Simulation summary

Task: estimate the r²SCAN+rVV10 result for a free-standing (101) film of 12 cation layers cut from non-polar orthorhombic (Pbcn) Hf0.5Zr0.5O2 (indexed on a 4.9 × 5.7 × 5.2 Å cell, Hf and Zr in alternate planes, bare) (remark: not checked against measurements).
Answer: mean cation Bader charge in cation layer 7 (counted from the face with the higher vacuum level) 2.68 e, mean cation Bader charge in cation layer 8 (counted from the face with the higher vacuum level) 2.68 e, mean cation Bader charge in cation layer 9 (counted from the face with the higher vacuum level) 2.68 e, mean cation Bader charge in cation layer 10 (counted from the face with the higher vacuum level) 2.66 e, mean cation Bader charge in cation layer 11 (counted from the face with the higher vacuum level) 2.65 e and mean cation Bader charge in cation layer 12 (counted from the face with the higher vacuum level) 2.61 e

Q: What does r²SCAN+rVV10 give for an unsupported (011) nanosheet comprising 8 cationic layers of orthorhombic Pca21-ZrO2 (polar axis c, at +3% biaxial strain, with 1 × (OH⁻ added on the positive face and H⁺ added on the negative face) per 40 Å² cell) (remark: not checked against measurements)?
A: The mean cation Bader charge in cation layer 7 (counted from the polarization's positive face) is 2.69 e and the mean cation Bader charge in cation layer 8 (counted from the polarization's positive face) is 2.62 e.

Q: What does r²SCAN+rVV10 give for an unsupported (101) nanosheet comprising 12 cationic layers of orthorhombic Pca21-HfO2 (polar axis c, with 1 × (OH⁻ added on the positive face and H⁺ added on the negative face) per 36 Å² cell) (remark: not checked against measurements)?
A: The mean cation Bader charge in cation layer 7 (counted from the polarization's positive face) is 2.66 e, the mean cation Bader charge in cation layer 8 (counted from the polarization's positive face) is 2.66 e, the mean cation Bader charge in cation layer 9 (counted from the polarization's positive face) is 2.66 e, the mean cation Bader charge in cation layer 10 (counted from the polarization's positive face) is 2.66 e, the mean cation Bader charge in cation layer 11 (counted from the polarization's positive face) is 2.66 e and the mean cation Bader charge in cation layer 12 (counted from the polarization's positive face) is 2.60 e.